Calculated properties

Calculations on Ca<sub>2</sub>Mg<sub>2</sub>As<sub>2</sub>O [I4/mmm, no. 139] with r2SCAN+rVV10 yield a cell volume per atom of 19 Å³ per atom.

With r²SCAN, we obtain for CsMgAlF<sub>6</sub> [Imma, no. 74] an occupied Cs p-band center of -4.38 eV and an offset of the lower fluorine p-band edge above the upper cesium p-band edge of -0.72 eV.

With DD-RSH-CAM with spin-orbit coupling, we obtain for cubic Na3PSe4 [I-43m] a calculated lowest direct band-to-band transition energy minus band gap in DD-RSH-CAM of 0.00 eV.

Calculations on Mn<sub>2</sub>CrCl<sub>6</sub> [Pnnm, no. 58] with r²SCAN yield a cell volume per atom of 22 Å³ per atom.

Calculations on Al<sub>2</sub>SiCN<sub>2</sub> [P3m1, no. 156] with r²SCAN yield a volumetric mass density of 3.26 g cm⁻³, an energy relative to competing phases of 27 meV/atom and a cohesive energy (E<sub>coh</sub>) of 6.00 eV per atom.

Calculations on TmIrPt [Imma] with PBE yield a B<sub>0</sub> of 189 GPa.

Calculations on Rb<sub>2</sub>Tl<sub>8</sub>S<sub>5</sub> [C2/m, no. 12] with HSE06 yield a calculated energy gap of 1.4 eV.

Calculations on Ti<sub>3</sub>BeBO [Cmcm, no. 63] with PBE yield a magnetic moment per atom of 0.0 Bohr magnetons per atom.

Calculations on CuVS<sub>2</sub> [P6<sub>3</sub>mc, no. 186] (no spin) with r²SCAN yield a volumetric mass density of 4.99 g cm⁻³ and a cohesive energy (E<sub>coh</sub>) of 4.43 eV per atom.

Calculations on HgGeTeO<sub>6</sub> [P312, no. 149] with r2SCANh yield a calculated energy gap of 2.2 eV.

Calculations on LiMn<sub>4</sub>AsSe<sub>3</sub> [Cm, no. 8] with r²SCAN yield a maximum on-site magnetic moment of 4.06 μB, a saturation magnetization of 0.00 T and a FM stabilisation energy against the most favourable competing order of -414 meV per magnetic atom.

With r²SCAN, we obtain for CuMn2PN4 [I-42m] a maximum on-site magnetic moment of 3.46 μB, a saturation magnetization of 1.08 T, a magnitude of the spin polarization at the Fermi level of 100 % and a FM stabilisation energy against the most favourable competing order of 21 meV per magnetic atom.